compound	symmetry	system	functional	remark	density of states within about 0.2 eV of the Fermi level [states/eV per atom]
Ba2YZrO6	C2/m	at 20 GPa	LDA	doubtful: the average over energy may be far from the value at the Fermi level itself, and can even change the other way	1.014